Simulation summary

WNbS$_{4}$ (No. 8), Ta incorporated on the Nb sublattice (site 1 of 2), 1 of 6 replaced by MS-PBEl (remark: doubtful: it includes the strain energy of another functional's geometry) → substitution energy 0.05 eV
Pd$_{2}$Ti (No. 139), W incorporated on the Pd sublattice, 1 of 18 replaced by SG4 → substitution energy 2.27 eV